DFT results

[DFT (PBEsol)] VRuNiGa [I-4m2]: DOS near E_F (about ±0.4 eV) = 0.763 states/eV per atom
[HISS] Ni₆CuAl₅ [Immm, no. 71], substitutional Fe impurity at the Ni site (Fe_Ni) (next to 6 Al, 2 Cu and 6 Ni), 16.7% Fe substitution (remark: doubtful: it relaxed to a cell whose proportions differ from the given one's by over 8%): DOS near E_F (about ±0.4 eV) = 0.234 states/eV per atom, spin polarization near the Fermi level = 6.73 %, net spin magnetic moment per cell = 3.367 μB, largest single-site spin moment (m_max) = 2.678 μB
[DFT (r2SCAN)] Y₆SiAs₂Se₃ [C2/m, no. 12]: DOS near E_F (about ±0.4 eV) = 0.275 states/eV per atom
[DFT-LDA] PtGaSi [F4̄3m, no. 216], substitutional Cu impurity at the Si site (Cu_Si), 1 in every 8 substituted: DOS near E_F (about ±0.4 eV) = 0.392 states/eV per atom